Calculated properties

Crystal & Space group & Functional & Result \\
\hline
Rb6ZrF12 & R-3 & r2SCAN & EFG tensor eigenvalue Vzz for Rb -3.99 ×10²¹ V/m²; EFG asymmetry (Rb) 0.81; size of the Rb NMR quadrupolar coupling CQ 12.9 MHz; frequency of the uppermost Rb NQR line 7.10 MHz; EFG tensor eigenvalue Vzz for Zr 4.30 ×10²¹ V/m²; EFG asymmetry (Zr) 0.00 \\
CoCrCl6 & C2 & r2SCAN+U+rVV10 & EFG tensor eigenvalue Vzz for Co -0.87 ×10²¹ V/m²; EFG asymmetry (Co) 0.26; size of the Co NMR quadrupolar coupling CQ 8.79 MHz; frequency of the uppermost Co NQR line 1.87 MHz; EFG tensor eigenvalue Vzz for Cr 0.53 ×10²¹ V/m²; EFG asymmetry (Cr) 0.15 \\
YBi2O4I & P4/mmm & r2SCAN & EFG tensor eigenvalue Vzz for Y -1.44 ×10²¹ V/m²; EFG asymmetry (Y) 0.00; EFG tensor eigenvalue Vzz for Bi -20.8 ×10²¹ V/m²; EFG asymmetry (Bi) 0.00; size of the Bi NMR quadrupolar coupling CQ 213 MHz; frequency of the uppermost Bi NQR line 35.4 MHz \\
RhPtGa4 & P4/mmm & r2SCAN & EFG tensor eigenvalue Vzz for Rh -0.50 ×10²¹ V/m²; EFG asymmetry (Rh) 0.00; EFG tensor eigenvalue Vzz for Ga -1.41 ×10²¹ V/m²; EFG asymmetry (Ga) 0.85; size of the Ga NMR quadrupolar coupling CQ 5.82 MHz; frequency of the uppermost Ga NQR line 3.24 MHz \\
BaFe2As2 & I4/mmm & r2SCAN & EFG tensor eigenvalue Vzz for As -0.83 ×10²¹ V/m²; EFG asymmetry (As) 0.76; size of the As NMR quadrupolar coupling CQ 6.22 MHz; frequency of the uppermost As NQR line 3.39 MHz \\
TlAgTeCl6 & P312 & r2SCAN+rVV10 & EFG tensor eigenvalue Vzz for Cl 15.9 ×10²¹ V/m²; EFG asymmetry (Cl) 0.39; size of the Cl NMR quadrupolar coupling CQ 31.4 MHz; frequency of the uppermost Cl NQR line 16.1 MHz \\
FrNaHgF6 & P312 & r2SCAN & EFG tensor eigenvalue Vzz for Fr -18.1 ×10²¹ V/m²; EFG asymmetry (Fr) 0.00; EFG tensor eigenvalue Vzz for Na 0.56 ×10²¹ V/m²; EFG asymmetry (Na) 0.00; size of the Na NMR quadrupolar coupling CQ 1.40 MHz; frequency of the uppermost Na NQR line 0.699 MHz \\
BaHg2TcF8 & P-1 & r2SCAN & EFG tensor eigenvalue Vzz for Ba 7.59 ×10²¹ V/m²; EFG asymmetry (Ba) 0.53; size of the Ba NMR quadrupolar coupling CQ 43.3 MHz; frequency of the uppermost Ba NQR line 22.7 MHz; EFG tensor eigenvalue Vzz for Tc 6.84 ×10²¹ V/m²; EFG asymmetry (Tc) 0.59 \\
NaTi3F10 & Fdd2 & r2SCAN+U & EFG tensor eigenvalue Vzz for Na -2.30 ×10²¹ V/m²; EFG asymmetry (Na) 0.12; size of the Na NMR quadrupolar coupling CQ 5.77 MHz; frequency of the uppermost Na NQR line 2.89 MHz \\
TlFePuO6 & C2/c & r2SCAN+U & EFG tensor eigenvalue Vzz for Tl -44.6 ×10²¹ V/m²; EFG asymmetry (Tl) 0.11; EFG tensor eigenvalue Vzz for Fe 2.61 ×10²¹ V/m²; EFG asymmetry (Fe) 0.03 \\
Na4LiOsO6 & C2/m & r2SCAN & EFG tensor eigenvalue Vzz for Li 0.32 ×10²¹ V/m²; EFG asymmetry (Li) 0.19; size of the Li NMR quadrupolar coupling CQ 0.312 MHz; frequency of the uppermost Li NQR line 0.157 MHz \\
Sc3PdGa2AlGe2 & Amm2 & r2SCAN & EFG tensor eigenvalue Vzz for Pd 0.63 ×10²¹ V/m²; EFG asymmetry (Pd) 0.05; size of the Pd NMR quadrupolar coupling CQ 10.0 MHz; frequency of the uppermost Pd NQR line 3.00 MHz; EFG tensor eigenvalue Vzz for Ga -5.56 ×10²¹ V/m²; EFG asymmetry (Ga) 0.49 \\